DFT results

As measured, HfSiO4 (I41/amd) has a density of 7 g/cm³ (tetragonal, 298 K). As measured, HfSiO4 (amorphous) has a band gap of 6.0 eV. DFT-HSE06 predicts that HfSiO4 (space group I41/amd) has a computed smallest valence-to-conduction band separation at the same k-point of 7.61 eV, a computed band gap with SOC of 7.24 eV, a ρ_calc of 6.94 g/cm³ and an energy relative to competing phases of -22 meV per atom.
HSE06+D3 predicts that RbNaTe (space group P63/mmc) has a computed smallest valence-to-conduction band separation at the same k-point of 2.67 eV, a ρ_calc of 4.03 g/cm³ and an energy relative to competing phases of 48 meV per atom.
DFT-HSE06 gives spinel MgO4Rh2 (space group Fd-3m) a computed smallest valence-to-conduction band separation at the same k-point of 3.10 eV.
DFT-HSE06 predicts that Ga3Na8P6Rb (space group Pnma) has a computed smallest valence-to-conduction band separation at the same k-point of 1.64 eV.
DFT-HSE06 predicts that BeCuS3Sc (space group R3m) has a computed smallest valence-to-conduction band separation at the same k-point of 2.64 eV.
DFT-HSE06 gives CuHfSe3Tl (space group Cmcm) a computed smallest valence-to-conduction band separation at the same k-point of 1.29 eV and a computed band gap with SOC of 1.20 eV.
DFT-HSE06 predicts that GaH2I2N (space group P212121) has a computed smallest valence-to-conduction band separation at the same k-point of 4.24 eV.
DFT-HSE06 predicts that AsNaZn (space group P4/nmm) has a computed smallest valence-to-conduction band separation at the same k-point of 1.22 eV.
DFT-HSE06 gives ClO2Tl5 (space group Pm) a computed smallest valence-to-conduction band separation at the same k-point of 1.30 eV, a ρ_calc of 8.26 g/cm³ and an energy relative to competing phases of 53 meV per atom.
rev-vdW-DF2 predicts that LiPaN2 (space group R-3m) has a computed smallest valence-to-conduction band separation at the same k-point of 1.91 eV.
DFT-HSE06 predicts that AcAgTe3Tl2 (space group R3m) has a computed smallest valence-to-conduction band separation at the same k-point of 1.49 eV.
DFT-HSE06 predicts that ZnGa4As4Te (space group Imm2) has a computed smallest valence-to-conduction band separation at the same k-point of 1.32 eV.
DFT-HSE06 predicts that rhombohedral Sb2Te3 (space group R-3m) has a computed smallest valence-to-conduction band separation at the same k-point of 0.48 eV.
DFT-HSE06 gives AuOBr (space group C2/c) a computed smallest valence-to-conduction band separation at the same k-point of 0.92 eV.
DFT-HSE06 predicts that BiO2Rb (space group C2/c) has a computed smallest valence-to-conduction band separation at the same k-point of 3.18 eV and a ρ_calc of 6.14 g/cm³.
r2SCAN+rVV10 predicts that Ba2NbO6Sb (space group R3) has a computed smallest valence-to-conduction band separation at the same k-point of 2.60 eV.